Simulation summary

Compound; Theory; Remark; AF thermal conductivity at 100 K [W/mK]; AF thermal conductivity at 150 K [W/mK]; AF thermal conductivity at 200 K [W/mK]; AF thermal conductivity at 250 K [W/mK]; AF thermal conductivity at 400 K [W/mK]; AF thermal conductivity at 500 K [W/mK]
amorphous Hf82Zr10La8 oxynitride with 42% N; r2SCAN+rVV10; "a learned potential made the glass; this method failed its lab check; its conductivities tend to be low"; 0.401; 0.543; 0.652; 0.732; 0.863; 0.904